First-principles data

r2SCAN predicts that the (311) Ga₂Pd surface (space group #225) has a surface energy of 0.92 J/m^2.

r2SCAN gives the (0001) HgP₂ surface (space group #194) a surface energy of 0.09 J/m^2.

r2SCAN gives the (221) surface of Hf4GaSi (space group P4/mcc) a surface energy of 2.32 J/m^2.

r2SCAN predicts that the (111) Al₂Co surface (space group #227) (spin-unpolarized) has a surface energy of 1.91 J/m^2.

r2SCAN+rVV10 gives the (101̄0) In₃Pd₂ surface (space group #164) a surface energy of 1.27 J/m^2.

r2SCAN predicts that the (100) HgO₄Y₂ surface (space group #12) has a surface energy of 0.64 J/m^2.

r2SCAN predicts that the (021) surface of YSc4O (space group Cmcm) has a surface energy of 1.14 J/m^2.

r2SCAN+rVV10 predicts that the (001) surface of AgIn3As2S2 (space group P-4m2) (remark: may be polar) has a surface energy of 0.96 J/m^2.